We ran ωB97X-D3(BJ) on the silyl-transfer reaction MoF6 + Si2H6 → Mo(SiH3)F5 + SiH3F in the gas phase and found that its ΔS_r(T = 298 K, P = 1 bar) is 22.0 J/(mol K) and its ΔZPE of reaction is 3.6 kJ/mol. When ScRh6P4 (P-6) (r2SCAN structure) is calculated with HSE06 + Boltzmann transport with a constant mean free path (remark: the same calculation in r2SCAN missed its lab check; so anisotropic that a polycrystal's value can lie far from the mean), the ordinary low-field Hall coefficient R_H for B ∥ a at 295 K (negative for electrons) is 1.55 ×10⁻¹⁰ m³/C, the ordinary Hall resistivity per unit field ρ_H/B at 295 K for weak B along c (negative for electron-like conduction) is -5.20 ×10⁻¹⁰ m³/C and the directional mean of the ordinary Hall coefficient for ω_cτ ≪ 1 at 295 K (R_H < 0 for electrons) is -0.700 ×10⁻¹⁰ m³/C. We ran DFT-r2SCAN on the 13 O atoms (those within 4 Å of the defect) at an O vacancy holding one H (charge -1; as H on metal; the missing O was bonded to 2 In and 1 Ga; nearest metals In at 1.9 Å, In at 2.5 Å, Ga at 3.1 Å, Ga at 3.7 Å and Ga at 3.8 Å) in amorphous InGaZnO4 (remark: not checked against measurements; a learned potential made the glass; it may ionize in a larger cell; metals trap two of the electrons, and in HSE06 such forms are almost never as stable as charge +1; without the cell's charged background, about 0.2 eV higher per unit of positive charge) and found that its initial-state contribution to the mean oxygen 1s binding-energy shift from the same atoms in the absence of the defect is -0.05 eV. We ran DFT-HSE06 on V_{Si}–V_{Ge} in zinc-blende GeSi (an ordered alloy, in its lowest form at each charge) (remark: the spin is unsure; it may have changed its form; not checked against measurements) and found that its E_f(ε) − E_f(0) for charge state q = -3 with E_F at the VBM, biaxial strain ε = -2% in the (001) plane, most favorable orientation is -1177 meV and its change in defect formation energy at -1% strain under uniaxial stress along [110] for charge state -3, most favorable orientation, Fermi level at the VBM is -501 meV. When the PtHCl(CO)2···Al(CH3)2Cl product complex formed by gas-phase ligand exchange between PtCl2(CO)2 and AlH(CH3)2 (singlet) is calculated with ωB97M-V//ωB97X-D3(BJ) (remark: not checked against measurements), the ΔH_298 with respect to the isolated reactants is -230.0 kJ/mol. We ran DFT-PBEsol on the band of the rock of CH3 bonded to Si (mixed with the antisymmetric Si-C stretch of CH3 bonded to Si; the 2nd highest in wavenumber of 3 such; 2 modes per cell) at the reacting site after the step N-H* + SiMe2(NMe2)2 → N-SiMe2(NMe2)* + HNMe2 on β-phase Si3N4 (0001) surface with areal densities of 6.0 NH2/nm² and 6.0 NH/nm² (1.5 nm² cell) (remark: not checked against measurements; the product may have lower forms) and found that its integrated IR absorption intensity per cell, polarised along the surface normal is 9.9 km/mol. When a pair of neutral N and Au atoms in vacuum (lowest electronic state found, positive if the Au end is positive) is calculated with scalar-relativistic r2SCAN, the μ(R = 1.1 Å) is -0.68 D, the μ(R = 1.2 Å) is 0.12 D, the μ(R = 1.3 Å) is 0.81 D, the μ(R = 1.4 Å) is 1.36 D, the μ(R = 1.5 Å) is 1.74 D and the μ(R = 1.6 Å) is 1.99 D. We ran r2SCAN+rVV10 on t-BaTiO3(001) (space group P4mm) between TiN(001) electrodes in short circuit (17 cation planes thick, ending in TiO2, rock-salt TiN strained to fit the film, abrupt single-domain model, at the interface that the polarization points toward) (remark: not checked against measurements; the electrode is strained by up to 6.1%) and found that its interface distance d from the film's terminal cations to the electrode's first atomic layer is 2.10 Å, its buckling of the first electrode layer is 0.22 Å, its areal Bader charge density of the nearer half of the electrode is 2.35 e/nm², its mean O Bader charge (outermost O sites of the film) is -1.30 e and its signed distance from the film's outermost cation plane to its outermost oxygen atom (outward positive) is 0.01 Å. We ran DFT-HSE06 on a F_{i} center in diamond (C) (in the lowest form on its migration path) (remark: depends on the cell's size; a rival form or path lies close; the same calculation in r2SCAN missed its lab check) and found that its charge-state -1 relaxation volume, Fermi level pinned to the valence band edge is 12.8 Å3 and its relaxation volume in charge state -1 with the Fermi level at the conduction band minimum is 11.9 Å3. We ran PBEsol on HSE06 geometries on interstitial H (charge -1; 3.0 Å into the amorphous HfO2 from the interface; nearest its centre are H at 0.0 Å, Hf at 1.9 Å and Hf at 2.0 Å) in a stack of bilayer of a-HfO2 on top of a-SiO2 (remark: atoms' shifts narrowly missed their lab check; one small model of the interface) and found that its initial-state Hf 4f binding energy shift due to the defect, for a single atom 3.6 Å from the defect centre is -0.17 eV, its initial-state O 1s binding energy shift due to the defect, for a single atom 3.7 Å from the defect centre is -0.27 eV and its initial-state Hf 4f binding energy shift due to the defect, for a single atom 3.8 Å from the defect centre is -0.28 eV. When dissociative electron attachment to gas-phase GeBr3I yielding Br⁻ and GeBr2I is calculated with B2GP-PLYP-D3(BJ)//ωB97X-D3(BJ) (remark: not checked against measurements), the thermodynamic threshold (T = 0 K) is -0.22 eV. When an O atom (neighbours In at 2.07 Å (which has 5 O), Zn at 2.08 Å (4 O), In at 2.17 Å (5 O); 2.79 Å from the defect) at an O vacancy holding one H (charge +1; as H on metal; the missing O was bonded to 3 In and 1 Ga; nearest metals Ga at 1.9 Å, In at 2.2 Å, In at 2.4 Å, In at 2.5 Å and Ga at 3.4 Å) in amorphous InGaZnO_x (In/Ga/Zn molar ratio 2/1/2) is calculated with LAK ΔSCF on r2SCAN geometries (remark: not checked against measurements; a learned potential made the glass; without the cell's charged background, about 0.2 eV higher per unit of positive charge), the O 1s BE shift vs. mean O BE of the defect-free film is -0.45 eV. When a Sb_{Ga} center in monoclinic Al7GaN8 (Cm, monoclinic) (an ordered alloy) is calculated with DD-RSH-CAM, the d_min(Sb–N), q = -2 is 2.12 Å and the displacement of Sb from the lattice site in charge state -2 is 0.41 Å. We ran r2SCAN ΔSCF on r2SCAN+rVV10 geometries on a Si atom (bonded to 2 Cl, and to 2 Ru of the surface) of intact adsorbed SiCl2 on bare, unpassivated (110) RuAl (coverage 1.00 per nm²) (remark: not checked against measurements; at best metastable, as a reacted form is lower) and found that its Si 2p3/2 binding energy shift relative to Si bonded to 2 Cl in gas-phase SiCl2, with the work function of the adsorbate-free surface added is -4.42 eV, its initial-state (IS) shift of the Si 2p3/2 core-electron binding energy from that of Si attached to 2 Cl in gaseous SiCl2, corrected by adding the adsorbate-free surface's work function is -0.74 eV and its Si 2p3/2 binding-energy shift due to final-state effects, relative to silicon bonded to 2 chlorine atoms in gaseous SiCl2, after adding the work function of the surface without adsorbates is -3.68 eV. We ran DFT-r2SCAN on an In atom (with a share of the trapped electrons; neighbours O at 2.18, 2.22, 2.28 and 2.28 Å; nearest metal Zn at 2.94 Å; 2.71 Å from the defect) at interstitial H (charge -1; as a hydroxyl; nearest metals Zn at 2.4 Å, Zn at 2.4 Å, Zn at 2.6 Å, Zn at 2.7 Å and In at 2.7 Å) in amorphous InGaZnO_x (In/Ga/Zn molar ratio 1/3/6) (remark: a learned potential made the glass; it may ionize in a larger cell; metals trap two of the electrons, and in HSE06 such forms are almost never as stable as charge +1) and found that its change in atomic-sphere s occupancy Δn_s (same atom, with the defect minus without) is 0.16. When gaseous Rh(Me-amd)2 (name: bis(N,N'-dimethylacetamidinato)rhodium) is calculated with ωB97M-V without VV10//ωB97X-D3(BJ), the total dipole moment is 0.05 D.